Computed values

| Formula | Symmetry | Case | Method | Remark | Interstitial nitrogen binding energy [eV] |
|---|---|---|---|---|---|
| Ca₂ScO₃ | Immm | Nᵢ | DFT (r2SCAN) | with the framework broken | 1.60 |